DFT results

Compound & Symmetry & Case & Theory & Remark & Result \\
\hline
SnSi2Ge3 & No. 4 & - & SCAN & - & DOS near EF (about ±0.4 eV) 0.079 states/eV per atom \\
Co2Zr3Si4 & No. 12 & Hf_Zr (8-fold site), x_Hf = 16.7% & DFT (LDA) & - & DOS near EF (about ±0.4 eV) 0.618 states/eV per atom \\
FePd9Ag2 & No. 123 & V_Pd^0 (site 2 of 4), 24-atom supercell & DFT (r2SCAN) & - & DOS near EF (about ±0.4 eV) 0.781 states/eV per atom; near-EF spin polarization -26.97 %; total spin magnetic moment of the cell 11.16 μ_B; max. atomic spin moment ms 3.619 μ_B \\
NaSi6 & No. 63 & - & DFT (LDA) & - & DOS near EF (about ±0.4 eV) 0.238 states/eV per atom \\
MnN (manganese mononitride) & No. 139 & B_N, 1 of 16 replaced & hybrid DFT (HSE06) & - & DOS near EF (about ±0.4 eV) 0.218 states/eV per atom; near-EF spin polarization -1.99 %; total spin magnetic moment of the cell 1.407 μ_B; max. atomic spin moment ms 3.579 μ_B \\
BaCaRh2Ge2 & No. 99 & - & r²SCAN+SOC & - & DOS near EF (about ±0.4 eV) 0.483 states/eV per atom \\
TiIrP & No. 62 & O_i^0, 24-atom supercell & N12 & - & DOS near EF (about ±0.4 eV) 0.419 states/eV per atom \\
HgGeTe & No. 156 & - & rVV10 & - & DOS near EF (about ±0.4 eV) 0.161 states/eV per atom; shear modulus (VRH average) 10.03 GPa; Hill-averaged Young's modulus 26.17 GPa; stiffness matrix element C11 45.93 GPa; stiffness matrix element C12 11.32 GPa; stiffness matrix element C13 17.87 GPa \\
V2Ru3Ir3 & P-6m2 & neutral Ir-on-V antisite (site 2 of 2), 24-atom cell & hybrid DFT (HSE06) & - & DOS near EF (about ±0.4 eV) 0.494 states/eV per atom \\
gupeiite (triiron silicide) & - & Ta_Fe (next to 4 Fe and 4 Si), 1 of 24 replaced & DFT-PBEsol & - & DOS near EF (about ±0.4 eV) 0.806 states/eV per atom; near-EF spin polarization 11.67 %; total spin magnetic moment of the cell 36.29 μ_B; max. atomic spin moment ms 2.513 μ_B \\
W4Ge3Si5 & No. 38 & - & DFT-PBEsol & - & DOS near EF (about ±0.4 eV) 0.188 states/eV per atom \\
SrAgZnSi2 & No. 119 & - & hybrid DFT (HSE06) & - & DOS near EF (about ±0.4 eV) 0.188 states/eV per atom \\
Ag5Pb2O6 & P-31m & Sb substituting for Pb, 1 in 4 & DFT (r2SCAN) & - & DOS near EF (about ±0.4 eV) 0.065 states/eV per atom \\
Ca2Ag6Zn & P-3m1 & - & DFT (r2SCAN) & - & DOS near EF (about ±0.4 eV) 0.342 states/eV per atom \\
PtSbS & No. 198 & V_Pt^0, 24-atom supercell & DFT (r2SCAN) & - & DOS near EF (about ±0.4 eV) 0.322 states/eV per atom \\
Ru3FeGa2 & No. 123 & Os_Fe, 1 of 4 replaced & DFT-PBEsol & - & DOS near EF (about ±0.4 eV) 0.789 states/eV per atom; near-EF spin polarization 1.53 %; total spin magnetic moment of the cell 1.342 μ_B; max. atomic spin moment ms 2.572 μ_B \\
PtPd9Sn2 & No. 123 & Bi_Sn, 1 of 4 replaced & OFR2 & - & DOS near EF (about ±0.4 eV) 0.944 states/eV per atom \\
Zr4NiGe & No. 97 & - & DFT-PBEsol & - & DOS near EF (about ±0.4 eV) 1.093 states/eV per atom \\
CoRh4PtNi2 & No. 8 & - & DFT (r2SCAN) & - & DOS near EF (about ±0.4 eV) 1.073 states/eV per atom; near-EF spin polarization -27.03 %; max. atomic spin moment ms 2.231 μ_B; formation energy referenced to the Cm phases of Co5PtNi2 and Rh5PtNi2 -0.402 meV/atom \\
Ti5Ge2Si & Fmmm & As substituting for Si, 1 in 4 & DFT-PBEsol & - & DOS near EF (about ±0.4 eV) 1.024 states/eV per atom \\
EuCuSb & No. 194 & Pb_Sb, 1 of 8 replaced & DFT (r2SCAN) & doubtful & DOS near EF (about ±0.4 eV) 2.325 states/eV per atom \\
CaMg8Rh4 & I4/mmm & Pd substituting for Rh, 25% Pd & DFT (LDA) & doubtful: the average over energy may be far from the value at the Fermi level itself, and can even change the other way & DOS near EF (about ±0.4 eV) 0.449 states/eV per atom \\
La2GaSb4 & P-4m2 & neutral B interstitial, 28-atom cell & mBEEF & - & DOS near EF (about ±0.4 eV) 0.386 states/eV per atom \\
Nb8CuRh7 & No. 12 & well-separated dopants & rev-vdW-DF2 & - & DOS near EF (about ±0.4 eV) 0.858 states/eV per atom \\
fct iron platinum & - & Zn_Fe, x_Zn = 25% & PBEsol+SOC & - & DOS near EF (about ±0.4 eV) 0.858 states/eV per atom; total spin magnetic moment of the cell 10.31 μ_B; max. atomic spin moment ms 3.043 μ_B; maximum magnitude of the site-projected orbital moment 0.092 μ_B \\
KZrTe2 & R3m & Sb substituting for Te (site 2 of 2), 1 in 14 & r²SCAN+SOC & - & DOS near EF (about ±0.4 eV) 0.524 states/eV per atom \\
Sr2Pt3Al4Ge & No. 115 & - & vdW-DF3-opt2 & - & DOS near EF (about ±0.4 eV) 0.493 states/eV per atom \\
FeCoSn4 & No. 97 & Sn_Fe^0, 24-atom supercell & DFT (r2SCAN) & - & DOS near EF (about ±0.4 eV) 0.529 states/eV per atom; near-EF spin polarization -16.51 %; max. atomic spin moment ms 2.672 μ_B \\
Ba3FeTa2O9 & No. 164 & V_O^0 (next to 1 Fe and 1 Ta), 30-atom supercell & DFT-PBEsol & - & DOS near EF (about ±0.4 eV) 0.241 states/eV per atom; near-EF spin polarization -81.33 %; total spin magnetic moment of the cell 6.02 μ_B; max. atomic spin moment ms 3.405 μ_B \\
Pt3Sn2 & No. 63 & Cd_Sn (7-fold site), 1 of 12 replaced & hybrid DFT (HSE06) & - & DOS near EF (about ±0.4 eV) 0.312 states/eV per atom \\
Mg5Pd & No. 157 & Ni_Pd, 1 of 12 replaced & r²SCAN+rVV10 & - & DOS near EF (about ±0.4 eV) 0.371 states/eV per atom \\
MoVS2Se2 & P-6m2 & Al substituting for Mo, 1 in 4 & SOGGA & - & DOS near EF (about ±0.4 eV) 0.584 states/eV per atom; near-EF spin polarization -16.59 %; total spin magnetic moment of the cell 2.957 μ_B; max. atomic spin moment ms 0.741 μ_B \\